With DFT-r2SCAN, we obtain for the (110) surface of Ni2CuAl (Pmm2) (6.2 Å film) a vacuum work function of 4.88 eV.
With DFT-PBEsol, we obtain for a Ga_Mg center (next to 1 Se and 3 Te) in Mg3CdSeTe3 (Pmm2) (1 in 12) a unit cell dimension a of 4.482 angstrom, a lattice parameter b of 9.009 angstrom, a unit-cell edge length c of 6.318 angstrom, an average bond length at the dopant site (4 nearest neighbors) of 2.722 angstrom and a ΔV_atom/V_atom of 0.253 %.
With DFT-HSE06, we obtain for GaAl2InAs3Sb (Cm) a computed band-gap energy of 0.88 eV.
Calculations on the Sn8AuPt(100) surface (C222) (12.9 Å film) with WC (remark: doubtful: it includes the strain energy of another functional's geometry) yield a γ_surf of 0.80 J/m2.
Calculations on the (010) surface of Nb2AsP (Imm2) (6.8 Å film) with DFT-PBE yield an electronic DOS in a window of about ±0.2 eV centered on the Fermi energy of 0.585 states/eV per atom.
With PBE+D3(BJ), we obtain for an As_Se center (next to 3 Hf) in TiHfSe2Te2 (P3m1) (12.5% As) an electronic DOS in a window of about ±0.4 eV centered on the Fermi energy of 0.362 states/eV per atom.
Calculations on TiHf2C2O (I4/mmm) with WC yield an electronic DOS in a window of about ±0.2 eV centered on the Fermi energy of 0.323 states/eV per atom.
Calculations on a F_i^{×} center in AlIn2P3 (P3m1) (24-atom cell, from the pure elements) with DFT-PBEsol (remark: doubtful: it includes the strain energy of another functional's geometry) yield a formation energy of -2.61 eV.
Calculations on In2GaSb3 (Imm2) with DFT-PBEsol yield a θD from the mean sound velocity of 212.3 K.
Calculations on a Zr_Ti^{×} center in TiZrHfN3 (P3m1) (24-atom cell, from the pure elements) with DFT-PBEsol yield a formation energy of 0.06 eV.
With PBE0@PBE, we obtain for the (010) surface of Pb3SSe2 (Immm) (12.1 Å film) a computed smallest direct gap of 2.399 eV.
Calculations on the SnCuAg2(100) surface (P2_1/m) (14.6 Å film) with PW91 yield an electronic DOS in a window of about ±0.2 eV centered on the Fermi energy of 0.296 states/eV per atom.
Calculations on In3Al2GaP2As4 (C2) with WC yield a hole conductivity effective mass (directional harmonic mean) of 0.089 m_0.
With DFT-PBE, we obtain for the SnCu3(0001) surface (P6_3/mmc) (8.6 Å film) a vacuum work function of 4.41 eV.
Calculations on a (110)-oriented slab of Ca2SrF6 (about 10 Å thick ({111} on the underlying cubic axes), with H for the outermost F) with PBE0@PBE yield an IP of 7.00 eV.
Calculations on In3Mg (I4/mmm) with PBE+D3(BJ) yield a computed band-gap energy of 0.00 eV.